Crystal; Symmetry; Case; Functional; Remark; Result
amorphous Ga2O3; -; "O atom (bonded to 3 Ga; 3.92 Å from the defect) at an O vacancy (charge 0; the missing O was bonded to 4 Ga; nearest metals Ga at 1.4 Å, Ga at 2.0 Å, Ga at 2.1 Å, Ga at 2.2 Å and Ga at 3.4 Å)"; LAK on r2SCAN geometries; "such values missed their lab check; a learned potential made the glass"; quadrupole coupling C_Q of ¹⁷O 6.37 MHz
F-covered monoclinic HfO2(-111), 18.3 F atoms/nm²; -; reaction HfBr2* + 2 F* → Hf vacancy + HfF2Br2(g) at a top Hf atom (originally bonded to already come out onto the surface, 6.3 Å from its site, and has 6 F), in a rebuilt form of the surface, 1.31 nm² cell; r2SCAN+rVV10; "not checked against measurements; the surface has many rebuilt forms, and lower ones may exist; the surface is metastable, as it has a lower form"; desorption energy of the etch product 2.95 eV
TiZrTe4; P2/m; r2SCAN structure, axes b < c < a; r2SCAN with spin–orbit coupling; without dispersion, so weakly bound layers or chains may lie too far apart; product ρλ of resistivity and mean free path (constant mean free path, from the conductivity's mean over directions) 52.8 ×10⁻¹⁶ Ω m²
CH3CH* dissociation into CH3* and CH* on Cu(111); -; -; RPBE//rev-vdW-DF2; not checked against measurements; reaction energy (each species adsorbed separately) 0.93 eV
m-hafnium dioxide; -; substitutional F impurity at the O site, threefold O site, charge +1, no free-carrier scattering, averaged over directions; HSE06 (partly with r2SCAN force constants) + T-matrix and Boltzmann transport; "the same calculation in r2SCAN missed its lab check on dopants that give free carriers; the defect's scattering is probably a little low; the host's anharmonic force constants fit less well than usual"; "lattice thermal conductivity at 300 K (1e17 defects/cm³) 13.1 W/(m K); lattice thermal conductivity at 300 K (1e18 defects/cm³) 13.0 W/(m K); lattice thermal conductivity at 300 K (1e19 defects/cm³) 13.0 W/(m K); lattice thermal conductivity at 300 K (1e20 defects/cm³) 12.5 W/(m K); lattice thermal conductivity at 300 K (1e21 defects/cm³) 9.94 W/(m K)"
hydroxylated (0001) surface of α-Al2O3 with a bridging OH density of 15.3 nm⁻²; -; reaction O-H* + SiH2(NHtBu)2 → O-SiH2(NHtBu)* + tBuNH2 (first ligand exchange), 1.37 nm² cell; r2SCAN+rVV10; -; "H-N distance at the transition state (a bond that the reaction forms) 1.98 Å; Si-O distance at the transition state (a bond that the reaction forms) 1.80 Å; O-H distance at the transition state (a bond that the reaction breaks) 0.99 Å; Si-N distance at the transition state (a bond that the reaction breaks) 1.80 Å; lower bound on the transition state's imaginary frequency 973 cm-1"
4H-silicon carbide; -; substitutional Ru impurity at the Si site, 4H polytype, charge 0, on the Si site with 4 C at 1.89 to 1.90 Å; r2SCAN meta-GGA; -; "Bader charge of C (mean over 2 atoms 2.0 Å from the defect's centre, the lower in value of 2 sorts there) -2.25 e; Bader charge of C (mean over 2 atoms 2.0 Å from the defect's centre, the higher in value of 2 sorts there) -2.21 e; Bader charge of Si (mean over 11 atoms 3.1 Å from the defect's centre) 2.73 e"
low-density amorphous form of SiO2; -; one Kr atom, at one cell's lowest site, centred 3.5 Å from the nearest atom of the undisturbed glass, closest contact Kr to O 3.50 Å; rev-vdW-DF2 on r2SCAN+rVV10 geometries; "not checked against measurements; the glass is a bond-switching model"; solution energy (from the free gas, negative if bound) -0.31 eV
rutile TiO2 with 2 In for Ti and 1 W for Ti in 8 formula units; -; lowest arrangement found, stress-free, space group Imm2; DD-PBE0 on r2SCAN+rVV10 geometries; not checked against measurements; theoretical band gap 3.71 eV
Ga–As bond cleavage in Ga(OH)2(H2O)-AsH2 (a cluster model of GaAs) by OH⁻ in aqueous solution; -; no further explicit waters, etchant at 1 mol/L, hydrolysis; LC-ωPBE-D3(BJ)/SMD//B3LYP-D4; "this method missed its lab check; includes the metal's uptake of water; the metal may hold too few waters; with so few waters the separated reactants lie too high, so the etchant seems too reactive"; "Gibbs energy of the reactant complex relative to the separated reactants (25 °C) -88.0 kJ/mol; Gibbs energy of the first transition state relative to the separated reactants (Ga-O forms and Ga-As breaks, 25 °C) 5.6 kJ/mol; Gibbs energy of the intermediate relative to the separated reactants (with the bond broken and no new group other than water on the metal, 25 °C) -16.9 kJ/mol; Gibbs energy of the product complex relative to the separated reactants (25 °C) -92.4 kJ/mol"
adsorbate-free Mo (110) facet; -; C atom (bonded to H and 2 C, and to Mo of the surface) of intact adsorbed CoCp2, coverage 0.89 per nm²; RPBE ΔSCF on r2SCAN+rVV10 geometries; "its lab check passed, but had no case like this; partly dissociated, with a bond stretched by over 18%"; core-level C 1s binding energy (from the Fermi level, calibrated to one measured line) 283.77 eV
polar o-Hf0.5Zr0.5O2 with 3.12% of the cations replaced by Zn and 1.56% of the O sites left vacant as compensation; -; (111) film at 0% biaxial strain, one quasi-random Zr16Hf15ZnO63 cell; r2SCAN+rVV10; -; "effective coordination number of O 3.4; mean bond length of O 2.134 Å"
F-loss channel forming IrOF3⁻ in DEA to gaseous IrOF4; -; -; ωB97M-V//ωB97X-D3(BJ); "not checked against measurements; a ground state's spin is unsure"; thermochemical threshold energy at 0 K -1.70 eV
asymmetric 43.2° grain boundary (5 -8 4)/(-10 -2 1) (Σ35) in fluorite NiSi2; -; -; RPBE; not checked against measurements; grain boundary energy 0.95 J/m²
substitutional rhodium on an tantalum site in a-Ta2N; -; mean over sites; RPBE on r2SCAN geometries; "not checked against measurements; a learned potential made the glass"; substitution energy (against bulk Rh and bulk Ta) 0.77 eV
gas-phase EI fragmentation pathway SiHFClI + e⁻ → SiHFI + Cl⁺ + 2e⁻; -; -; PBE0-D3(BJ)//ωB97X-D3(BJ); not checked against measurements; thermochemical threshold energy at 0 K 17.61 eV
wurtzite AlN; P63mc; Ir on Al's site, charge +2, no free-carrier scattering, averaged over directions; PBEsol (partly with r2SCAN force constants) + T-matrix and Boltzmann transport; "the same calculation in r2SCAN missed its lab check on dopants that give free carriers; the defect's scattering is probably a little low; from a small supercell, whose images affect the defect strongly"; "lattice thermal conductivity at 300 K (1e17 defects/cm³) 309 W/(m K); lattice thermal conductivity at 300 K (1e18 defects/cm³) 287 W/(m K); lattice thermal conductivity at 300 K (1e19 defects/cm³) 214 W/(m K); lattice thermal conductivity at 300 K (1e20 defects/cm³) 89.4 W/(m K); lattice thermal conductivity at 300 K (1e21 defects/cm³) 21.1 W/(m K)"
polar o-ZrO2 with 3.12% of the cations replaced by Ba and 1.56% of the O sites left vacant as compensation; -; clamped to the polar phase's (001) plane at +1% biaxial strain, in its own lowest orientation, one quasi-random Zr31BaO63 cell; DFT (PBEsol); not checked against measurements; "shortest edge of the pseudocubic cell 5.031 Å; middle edge of the pseudocubic cell 5.103 Å; longest edge of the pseudocubic cell 5.329 Å"
anatase TiO2 with 4 interstitial H and 1 Ti vacancy in 8 formula units; -; lowest arrangement found, stress-free, space group P1, the ideal anatase cell's axes a ≤ b; DFT-LDA; the same calculation in PBEsol on the r2SCAN+rVV10 structure missed its lab check; "optical permittivity along a 6.46; optical permittivity along b 6.02; optical permittivity along c 5.33"
aqueous conversion of [CoF3(H2O)3] (octahedral, singlet) to [CoF3(H2O)2] (trigonal bipyramidal, quintet); -; balanced by liquid water; LC-ωPBE-D3(BJ)/SMD//B3LYP-D4 with no outer waters; not checked against measurements; standard Gibbs energy change at 25 °C -13.6 kJ/mol
gas-phase dissociative electron attachment e⁻ + IrCp(OH2) → Ir(OH2)⁻ (as loosely held pieces) + Cp; -; -; B2GP-PLYP-D3(BJ)//ωB97X-D3(BJ); "not checked against measurements; a ground state's spin is unsure"; thermochemical threshold energy at 0 K 1.94 eV
the aqueous cleavage of the Si-B bond of Si(OH)3-BH3⁻ (a cluster model of boron-doped silicon) by HF; -; 3 further explicit waters, etchant at 1 mol/L, direct path with no adduct; r2SCAN-D4/SMD//B3LYP-D4; "this method missed its lab check; the change with temperature is unreliable"; log10 of the Eyring rate per bond in s⁻¹ (80 °C, 1 mol/L of etchant) 2.7
Si-H bond oxidation by H2O2 in aqueous solution (Si cluster model Si(SiH3)2(OH)-H); -; 3 further explicit waters, etchant at 1 mol/L, multistep oxidation; ωB97M-V/C-PCM//B3LYP-D4; "this method missed its lab check; probably too high, as this functional overestimates saddles with a long O-O bond"; "Gibbs energy barrier at 25 °C (largest rise from the reactants or any minimum reached first) 129.7 kJ/mol; log10 of the Eyring rate per bond in s⁻¹ (25 °C, 1 mol/L of etchant) -9.9"
melt-quenched amorphous InGaZnO4 (quench rate 270 K/ps); -; O atom (bonded to 1 In, 1 Ga and 1 Zn at 1.84 to 2.15 Å), defect-free, quenched sample 8; r2SCAN with semicore states; "such values missed their lab check; a learned potential made the glass"; quadrupole coupling C_Q of ¹⁷O 4.91 MHz
a free-standing (011) film of 8 cation layers cut from polar orthorhombic (Pca21) ZrO2; -; polar axis c, with 1 × (3 O replaced by 2 N) on each face per 38 Å² cell; r2SCAN+rVV10; "not checked against measurements; it may have no barrier to the lower form; only metastable"; "effective coordination number in cation layer 7 (counted from the polarization's positive face) 6.2; effective coordination number in cation layer 8 (counted from the polarization's positive face) 4.8"
adsorbate-free Co (0001) facet; -; "Cl atom (in ClMoO2; bonded to Mo, and to Co of the surface) of reacted MoO2Cl2 (split into ClMoO2 (on Co) and Cl (on Co)), coverage 1.19 per nm²"; RPBE ΔSCF on r2SCAN+rVV10 geometries; "not checked against measurements; other products may be lower"; core-level Cl 2p3/2 binding-energy shift (relative to Cl bonded to Mo in gaseous MoO2Cl2, after adding the adsorbate-free surface's work function) -2.83 eV
bare Mo(110) vs. amorphous Si3N4, NH2 and NH densities 4.3 and 4.3 nm⁻²; -; "initial uptake of Mo(CO)6 after the inhibitor pyridine (100 Pa; a full layer wherever it stays), precursor at 10 Pa"; transition-state theory on r2SCAN+rVV10 (no better than guessing on published processes); "this method missed its lab check on sticking probabilities; first steps on ideal surfaces, not a film's selectivity; one patch of a glass that a learned potential made; the slab has a lower form; this approach missed its lab check on selectivity; uptake on Mo(110) is rough"; "log10 of the uptake rate on Mo(110) over that on Si3N4 (150 °C) -28.8; log10 of the uptake rate on Mo(110) over that on Si3N4 (250 °C) -24.0; log10 of the uptake rate on Mo(110) over that on Si3N4 (350 °C) -20.6"
interstitial H near the interface of SiO2 on the polar faces of 4H-SiC; -; 1.6 Å into the amorphous SiO2 from interface 1, the Si face, (0001), of 4H-SiC against SiO2, bonded to 1 O at charge +1, bonded to 1 Si at charge -1, Fermi level at the VBM of 4H-SiC, against H2 molecules; HISS; "one site in one model; its depth differs with its charge; not checked against measurements"; formation energy (charge -1) 4.54 eV
C2H2/H(1 ML, fcc)/Ru(0001); -; coverage 0.99 per nm², intact; r2SCAN+rVV10; "not checked against measurements; at best metastable, as a reacted form is lower in r2SCAN+rVV10; a bond of the surface opens"; adsorption energy (negative if bound) -1.58 eV
Hf substituting for Al at the 180° domain wall on (10-10) in wurtzite AlN; -; the zigzag inversion boundary IDB*, charge +1, one defect per 185 Å² of wall, wall moving held flat; LDA on r2SCAN+rVV10 geometries; "not checked against measurements; uncorrected for its images' field, which can attract the wall"; "barrier for the wall to step through the defect (easier direction) 5.317 eV; barrier for the wall to step through the defect (harder direction) 5.320 eV; highest overall climb for the wall to pass the defect (easier direction) 5.819 eV; highest overall climb for the wall to pass the defect (harder direction) 5.819 eV"
alpha-gallium(III) nitride; -; substitutional Ru impurity at the Ga site, net spin 1 μB at charge +2 and 0 μB at charge +1; HSE06 hybrid DFT; such values missed their lab check; emission width at 0 K (electron capture at charge +2) 0.41 eV
diamond cubic silicon; Fd-3m; complex formed by a substitutional As dopant and the F interstitial, charge +1, spin 1/2, about Cs symmetry, nucleus: Si with 1 F at 1.84 Å, 2 Si at 2.32 Å and 1 As at 2.40 Å, with the most spin; DD-PBE0 on HSE06 geometries; "this charge is never the stable one; probably depends on the cell's size; the isotropic part lacks core polarization"; "isotropic ²⁹Si hyperfine coupling a -142 MHz; axial ²⁹Si hyperfine coupling b (A∥ = a + 2b) -21.8 MHz"